- SrCa8As6 (space group R-3), Ca vacancy, site 6c at 0 0 0.33, in the growth that favours it most: r2SCAN+rVV10 with HSE06 band edges formation energy with Fermi level at valence band top (charge 0) 2.84 eV, formation energy with Fermi level at valence band top (charge -1) 2.88 eV, formation energy with Fermi level at valence band top (charge -2) 3.04 eV
- Cd2 P3 Sb1 Sn2 (space group No. 5), V$_\text{Cd}$, in the growth that favours it most: r2SCAN+rVV10 with HSE06 band edges (remark: further charges may be stable) formation energy with Fermi level at valence band top (charge +2) 2.07 eV, formation energy with Fermi level at valence band top (charge +1) 1.80 eV, formation energy with Fermi level at valence band top (charge 0) 1.74 eV, formation energy with Fermi level at valence band top (charge -1) 2.59 eV, formation energy with Fermi level at valence band top (charge -2) 2.89 eV
- Be2 Ge1 P4 Si1 (space group No. 82), H$_\text{i}$, in the growth that favours it most: r2SCAN with HSE06 band edges formation energy with Fermi level at valence band top (charge +1) 1.03 eV, formation energy with Fermi level at valence band top (charge -1) 3.51 eV
- magnesium germanium nitride (space group No. 8), Ge$_\text{Mg}$, site 2a at 0 0 0, in equilibrium with the phases into which the crystal would decompose: r2SCAN with HSE06 band edges (remark: further charges may be stable) formation energy with Fermi level at valence band top (charge +2) -1.73 eV
- cerussite (lead carbonate), Li$_\text{Pb}$, in the growth that favours it most: r2SCAN with HSE06 band edges (remark: further charges may be stable) formation energy with Fermi level at valence band top (charge 0) 1.43 eV, formation energy with Fermi level at valence band top (charge -1) 2.73 eV
- wurtzite beryllium selenide, Mg$_\text{Be}$, in the growth that favours it most: r2SCAN with HSE06 band edges formation energy with Fermi level at valence band top (charge 0) 0.67 eV
- ZnSnSb2 (space group I-42d), Sn on Zn's site, in the growth that favours it most: r2SCAN+rVV10 with HSE06 band edges (remark: further charges may be stable) formation energy with Fermi level at valence band top (charge +2) 0.39 eV, formation energy with Fermi level at valence band top (charge +1) 0.93 eV
- As6 Ca5 Sn2 (space group No. 55), C$_\text{As}$, site 4g at 0.13 0.8 0, in the growth that favours it most: r2SCAN+rVV10 with HSE06 band edges formation energy with Fermi level at valence band top (charge 0) 3.10 eV, formation energy with Fermi level at valence band top (charge -1) 3.11 eV